r2SCAN+rVV10 predicts that the cesium strontium aluminum germanide Cs3Sr2Al10Ge2 [I4/mmm, No. 139] has a density of 3.09 g/cm³ and a cohesive energy of 3.27 eV/atom.
r²SCAN gives 2H-BaNiO3 [P6_3/mmc, No. 194] a density of 6.13 g/cm³ and a cohesive energy of 5.00 eV/atom.
HSE (25% exact exchange, 33% in cubic BN) defect energies in mass action predicts that BP with 10^19.45 beryllium dopant atoms per cubic centimetre, synthesized at 1100 °C with the anion share set to 0.4 has a log10 of the holes per cm³ of 19.45, a log10 of the solubility per cm³ of 18.92 and a supersaturation of 0.306 eV.
HSE06, with the vacuum from r2SCAN+rVV10 predicts that the (20-3) surface of Tl2CuAlS3 [Cm] has an ionisation energy by HSE06 of 4.89 eV and an electron affinity by HSE06 at the most stable face of 3.63 eV.
r2SCAN+rVV10 predicts that a (001)-oriented surface of Na-Hf-Pd compound NaHf3Pd5 [P4/nmm, No. 129] has a surface energy of 0.23 J/m2.
r²SCAN predicts that the sodium erbium chloride Na3Er2Cl9 [R32, No. 155] has a formation energy of -2.39 eV/atom.
r2SCAN+rVV10 gives a Na3TaBr2F6(001) slab [P-1, No. 2] an ionization energy of 6.98 eV.
r²SCAN predicts that ZrNi4In [F-43m] has a formation energy of -0.38 eV/atom.